With LDA, we obtain for 2H-niobium diselenide (remark: doubtful: the cells may differ in a second way, such as a distortion that only some of them made, so their differences needn't come from the stated change) a density of states within about 0.4 eV of the Fermi level of 0.742 states/eV per atom.
With r2SCAN, we obtain for the neutral gold self-interstitial (Au(i)) in Ga4AuPd3Sr2 [P-4m2] (supercell size: 30 atoms, reference: pure elements) a formation energy of 0.79 eV.
With r2SCAN, we obtain for WTa8 [I4/mmm] a lattice constant a of 9.881 Å and a lattice constant c of 3.278 Å.
With PBEsol+D3(BJ), we obtain for a film with its surfaces parallel to the (010) planes of silver(II,III) oxide (~9 Å thick, outermost O replaced by S) a work function of 5.75 eV.